Simulation summary

At the HSE06 on r²SCAN geometries level, a Ga atom (neighbours O at 1.84, 1.87 and 1.89 Å; nearest metal Zn at 2.57 Å; 2.09 Å from the defect) with the most spin in its sphere at an O vacancy (charge +1; the missing O was bonded to 2 Ga and 1 Zn; nearest metals Zn at 1.4 Å, Ga at 2.1 Å, Ga at 2.5 Å, Ga at 2.7 Å and Ga at 3.3 Å) in Ga-Zn-O in the amorphous phase (Ga:Zn at. ratio 1:2) (remark: a learned potential made the glass; this form is never the stable one in HSE06) shows a net s spin on the atom (in its PAW sphere) of 0.104 electrons, a net p spin on the atom (in its PAW sphere) of 0.126 electrons and a net d spin on the atom (in its PAW sphere) of 0.008 electrons.